First-principles data

Task: estimate the hybrid DFT (HSE06) result for Ag₄Cu (100) in Cmcm (7.9-Å-thick slab).
Answer: calculated band-gap energy 0.0 eV

Q: What does DFT (PBEsol) give for Au on the Ni site in Ni₂GeO₄ in Fd3̄m (1/8 substitution) (remark: doubtful: the moment doesn't fit the electron count, so bands are partly filled on this k-mesh)?
A: The calculated HOMO-LUMO energy gap ΔEHL is 0.000 eV.

Q: What does DFT (PBEsol) give for a (100) thin film of SrPd₂Si₂ (film thickness ~8 Å)?
A: The DOS near EF (about ±0.2 eV) is 0.608 states/eV per atom.

Task: estimate the HSE12s result for a two-dimensional (2D) nanosheet of Ga₂Se₅ in C2/m (1 layer thick).
Answer: ionization energy 6.0 eV

Q: What does r²SCAN+SOC give for RhAl₈ (110) in I4/mmm (11.9-Å-thick slab)?
A: The calculated band-gap energy is 0.0 eV.

Task: estimate the r²SCAN+D4 result for a neutral S vacancy (site 1 of 2) in Zn₃SSe₂ in P3m1 (36-atom supercell, elemental reference states).
Answer: defect formation enthalpy ΔHf 4.3 eV

Q: What does optB88-vdW give for a neutral Se vacancy (next to 3 Ga) in a sheet of InGa3Se3S (48-atom cell)?
A: The electron affinity χ is 4.5 eV.

Q: What does HSE12 give for Mg₂Ga in P6₃/mmc?
A: The DOS near EF (about ±0.2 eV) is 0.321 states/eV per atom.

Q: What does TM give for Sb on the Be site in BeCN₂ in I4̄2d (1/12 substitution)?
A: The net μ_spin per cell is 1 Bohr magnetons and the max. atomic spin moment ms is 0.343 Bohr magnetons.

Q: What does PET-MAD-S 1.6 (machine-learned potential) give for MgRuAs in P6̄2m?
A: The G_VRH is 74.53 GPa, the E_Hill is 187.0 GPa, the c11 is 247.9 GPa, the c12 is 70.27 GPa, the c13 is 78.63 GPa and the c33 is 196.2 GPa.

Q: What does DFT (r2SCAN) give for MgSc4PdCu2 in R-3m?
A: The lattice constant a is 4.705 angstrom and the c-axis lattice parameter is 23.24 angstrom.

Q: What does DFT (r2SCAN) give for neutral interstitial Al in Ga₂Al₃BAs₆ in Cm (72-atom supercell, elemental reference states)?
A: The defect formation enthalpy ΔHf is 1.7 eV.

Task: estimate the HISS result for AlAsO4 in P21.
Answer: calculated band-gap energy 7.4 eV

Task: estimate the DFT (PBEsol) result for Nb substituting for Sc (next to 8 Sc and 4 Zr) in MgSc4Zr in P4/mmm (1 in 16).
Answer: energy of substitution 0.3 eV

Task: estimate the optPBE-vdW result for a neutral Mo vacancy in MoNi7 in Fm-3m (32-atom cell, Ni-rich) (remark: doubtful: it includes the strain energy of another functional's geometry).
Answer: defect formation enthalpy ΔHf 0.3 eV

Q: What does hybrid DFT (HSE06) give for a neutral Au vacancy (next to 7 Au, 3 In and 2 Pd) in PdAu₄In in C2/m (36-atom supercell, elemental reference states) (remark: doubtful: it includes the strain energy of another functional's geometry)?
A: The defect formation enthalpy ΔHf is 0.6 eV.

Task: estimate the rMS-RPBEl result for P on the C site in Nb₃Mo₃CN₅ in P3m1 (1/4 substitution).
Answer: DOS near EF (about ±0.4 eV) 0.446 states/eV per atom

Task: estimate the PET-OMat-S (machine-learned potential) result for IrRhCoAl₃ in P4mm.
Answer: volume per atom 13 Å³ per atom

Q: What does GW (G₀W₀@r²SCAN) give for Ba₂CaS₃ in Immm?
A: The calculated Eg^dir is 3.834 eV.

Task: estimate the DFT (r2SCAN) result for a (110) thin film of Pt₄Pd₅Zn₄ (approximately 14 Å thick, indexed in the ordered unit cell, with Ni on the outermost Pt sites) (remark: doubtful).
Answer: max. atomic spin moment ms 1.046 Bohr magnetons

Task: estimate the HSEsol result for Ti₅Ru₄Al (110) in P4/mmm (8.7-Å-thick slab).
Answer: DOS near EF (about ±0.2 eV) 0.524 states/eV per atom

Q: What does DFT (r2SCAN) give for ScFeSi (100) in P4/nmm (11.7-Å-thick slab) (remark: doubtful)?
A: The surface formation energy is 1.9 J m⁻².

Q: What does mBEEF give for Ba₂Ir₂SO₃ in Pm?
A: The DOS near EF (about ±0.4 eV) is 0.351 states/eV per atom.

Q: What does r²SCAN+D3(BJ) give for a two-dimensional (2D) nanosheet of ordered ZrSnS₃.₅Se₀.₅ in Pm (2L) (remark: doubtful)?
A: The ionization energy is 6.8 eV.